Calculated properties

formula; case; functional; remark; result
fluorinated monoclinic HfO2(-111) surface at a F coverage of 18.3 nm⁻²; etch step *HfF5 + *O + HF(g) + HF(g) → *HfF5-F + *O-H + HF(g) (HF splitting its H-F bond over HfF5 and O, with a second HF as the proton's relay), simulation cell with a 1.31 nm² cross-section parallel to the surface; r2SCAN+rVV10; the surface is metastable, as it has a lower form; zero-point correction to the co-adsorption energy of both molecules before reaction 0.16 eV
amorphous oxide of In and Ga in the atomic ratio 3:1; "O atom (bonded to 4 In; to 3 In without the defect; 2.84 Å from the defect) at interstitial H (charge -1; as H on metal; nearest metals In at 1.8 Å, In at 2.0 Å, Ga at 3.3 Å, Ga at 3.4 Å and Ga at 3.5 Å)"; LAK on r2SCAN geometries; "such values missed their lab check; a learned potential made the glass; usually not the lowest form at this charge; includes a lasting rearrangement of the glass"; electric quadrupole coupling constant C_Q of the O-17 nucleus -1.49 MHz
the reaction CCHCHCCHCHCH2CO* + O* → CCHCHCCHCHCHCO* + OH* on Rh(211); -; harmonic transition-state theory on optB88-vdW//rev-vdW-DF2; the same calculation in rev-vdW-DF2 missed its lab check on barriers; "log10(kf/s⁻¹) at 200 °C, per site at unit coverages -1.0; log10(kf/s⁻¹) at 300 °C, per site at unit coverages 1.5; log10(kf/s⁻¹) at 400 °C, per site at unit coverages 3.2; log10(k_rev/s⁻¹) at 300 °C, per site at unit coverages 0.0"
α-cristobalite SiO2(101) with 4.9 F per nm²; recoil ejection of F from the surface, kick 25° from the outward normal at a random open azimuth to the F atom, which has 1 F-Si bond to the surface and is outermost, 1.63 nm² cell at 0 K, one trajectory after a recoil of 8.116 eV; r2SCAN molecular dynamics; -; "maximum restoring force F_max on F 4.96 eV/Å; height of the F atom above its initial position when the force peaks 0.40 Å; zenith angle of the direction of travel as the ejected F clears the surface 28 °; tangential kinetic energy of the fluorine atom as it breaks free of the surface 0.14 eV; substrate kinetic energy as the fluorine atom escapes from the surface 0.19 eV; Δr_max of the slab atoms as the ejected F comes clear 0.48 Å"
amorphous hydrogenated carbon (a-C:H) containing 36 at.% hydrogen (C96H54 model); one CO molecule, bottleneck in one glass model, ring made of 17 carbon atoms, centred 1.63 Å from the nearest unperturbed host atom, closest guest–host contact O–H at 2.03 Å, transition-state structure; r2SCAN+rVV10; "the glass is a bond-switching model; for the intact gas, which may also react with the glass"; "harmonic wavenumber ν̃ of the highest-frequency guest mode in a rigid glass matrix 2050 cm-1; 2nd highest harmonic vibrational wavenumber of the guest in the rigid glass 350 cm-1; 3rd highest harmonic frequency from the guest-only partial Hessian 270 cm-1; guest harm. vib. freq. (4th highest, glass fixed) 250 cm-1; guest harm. vib. freq. (5th highest, glass fixed) 240 cm-1"
the gas-phase ion-pair formation e⁻ + C2F3I → CFI⁺ + CF2⁻ + e⁻; parent molecule: trifluoroiodoethylene; B2GP-PLYP-D3(BJ)//ωB97X-D3(BJ); not checked against measurements; thermodynamic threshold (T = 0 K) 12.78 eV
CsCl-type RuSi(110) / 4 atomic planes of hcp Ru(0001) / CsCl-type RuSi(110) junction; layers bottom-up, 8:15:8 surface cells, max. strain 1.1%, close-packed directions parallel; PBEsol + Landauer transport; "the same calculation in r2SCAN missed its lab check on sharp joins of pure metals; an idealized interface"; "specific resistance 6.78 fΩ m²; average electron reflection coefficient 74.9 %; Landauer conductance per unit area 0.1104 ×10¹⁵ S/m²"
surface reaction MoO2Cl2* + SiH3* ⟶ MoO2Cl* + SiH3Cl* on the Si-terminated Mo5Si3(110) slab; -; r2SCAN+rVV10//rev-vdW-DF2; the same calculation in rev-vdW-DF2 missed its lab check; activation barrier with respect to the separately adsorbed reactants 1.46 eV